With hybrid DFT (HSE06), we obtain for W on Ga's site in wurtzite GaN (P63mc) (charge +2, spin 1/2, about Cs symmetry, nucleus: W with 4 N at 1.91 to 1.94 Å, part of the defect and with the most spin) (remark: transition-metal guests' couplings missed their lab check; much of the isotropic part may be the PAW potential's error; the PAW potential made test molecules' isotropic parts too large; the orbital term is left out, and may be large; the isotropic part lacks core polarization; in a test radical the isotropic part was over 25% off the all-electron value) a principal ¹⁸³W hyperfine value (smallest in size) of -63.8 MHz, a principal ¹⁸³W hyperfine value (middle in size) of -135 MHz and a principal ¹⁸³W hyperfine value (largest in size) of -162 MHz.
With hybrid DFT (HSE06), we obtain for the Oᵢ-W_Hf complex in HfZrO₄ (Pc, no. 7) (polar orthorhombic phase, Hf and Zr in alternate (001) planes, charge -1, spin 1/2, about C1 symmetry, nucleus: W with 7 O at 1.85 to 2.24 Å, part of the defect and with the most spin) (remark: transition-metal guests' couplings missed their lab check; much of the isotropic part may be the PAW potential's error; the PAW potential made test molecules' isotropic parts too large; the orbital term is left out, and may be large; the isotropic part lacks core polarization; in a test radical the isotropic part was over 25% off the all-electron value) a principal ¹⁸³W hyperfine value (smallest in size) of -125 MHz, a principal ¹⁸³W hyperfine value (middle in size) of -145 MHz and a principal ¹⁸³W hyperfine value (largest in size) of -238 MHz.